ytterbium oxychloride (space group R-3m), at p = 6 GPa / rVV10 (remark: doubtful: two programs disagree under rVV10; without LO-TO splitting) / highest phonon wavenumber at q = 0 (without LO–TO splitting): 459 cm⁻¹